Calculated properties

Compound, Case, Functional, Remark, Result
tetragonal (P42/nmc) ZrO2 with In on 12.5% of the cation sites and Nb on 12.5% of the cation sites, "stress-free, one quasi-random Zr24In4Nb4O64 cell", r2SCAN+rVV10, -, ⟨Z*⟩ of In 3.67 e; ⟨Z*⟩ of Zr 5.46 e; ⟨Z*⟩ of Nb 6.10 e; ⟨Z*⟩ of O -2.66 e
"In-doped, O-deficient tetragonal HfO2 (P42/nmc) with In on 6.25% of cation sites and compensating vacancies on 1.56% of O sites", "film constrained in plane to the (001) net of the polar phase, biaxially strained by -2%, own lowest-energy orientation, alloy modeled by one Hf30In2O63 SQS", r2SCAN+rVV10, "the tetragonal cell is distorted, and is tetragonal only on average", ⟨Z*⟩ of In 3.53 e; ⟨Z*⟩ of Hf 5.22 e; ⟨Z*⟩ of O -2.60 e